Simulation summary

Calculations on langasite-type Sr3Al3NbSi2O14 (for T = 600 K) with r2SCAN meta-GGA yield a cutoff frequency for 50% of the phonon heat transport of 69 cm⁻¹ and a cutoff frequency for 90% of the phonon heat transport of 444 cm⁻¹.

With r2SCAN meta-GGA, we obtain for CaSn2O5 (space group P-1) (for T = 600 K) a cutoff frequency for 50% of the phonon heat transport of 62 cm⁻¹ and a cutoff frequency for 90% of the phonon heat transport of 310 cm⁻¹.

With r2SCAN+U, we obtain for MnInO3 (space group P6_3cm) (for T = 600 K) a cutoff frequency for 50% of the phonon heat transport of 59 cm⁻¹ and a cutoff frequency for 90% of the phonon heat transport of 231 cm⁻¹.

With r2SCAN meta-GGA, we obtain for CaY2O4 (space group Cmcm) (for T = 600 K) a cutoff frequency for 50% of the phonon heat transport of 99 cm⁻¹ and a cutoff frequency for 90% of the phonon heat transport of 276 cm⁻¹.

With r2SCAN+rVV10, we obtain for KLaS2 (space group R-3m) (for T = 600 K) a cutoff frequency for 50% of the phonon heat transport of 64 cm⁻¹ and a cutoff frequency for 90% of the phonon heat transport of 118 cm⁻¹.

With r2SCAN+rVV10, we obtain for NaDySe2 (space group R-3m) (for T = 300 K) a cutoff frequency for 50% of the phonon heat transport of 67 cm⁻¹ and a cutoff frequency for 90% of the phonon heat transport of 140 cm⁻¹.

With r2SCAN+rVV10, we obtain for InAsS (space group P2_1/m) (for T = 300 K) a cutoff frequency for 50% of the phonon heat transport of 73 cm⁻¹ and a cutoff frequency for 90% of the phonon heat transport of 186 cm⁻¹.

Calculations on stannite Cu2CdSnTe4 (for T = 300 K) with r2SCAN+rVV10 yield a cutoff frequency for 50% of the phonon heat transport of 27 cm⁻¹ and a cutoff frequency for 90% of the phonon heat transport of 67 cm⁻¹.